Calculated properties

## La6Cu2Au [Immm]
r2SCAN results
N(E$_{F}$): 1.01 per eV per atom

## orthorhombic magnesium palladium antimonide (MgPd$_{8}$Sb$_{2}$) [Immm, No. 71]
r2SCAN results
N(E$_{F}$): 0.29 per eV per atom